We ran BEEF-vdW on Hf7TiCo4Au4 in Cm (remark: doubtful: it includes the strain energy of another functional's geometry) and found that its mixing energy relative to Hf2CoAu and Ti2CoAu in the P21/m structure is 7.176 meV atom⁻¹.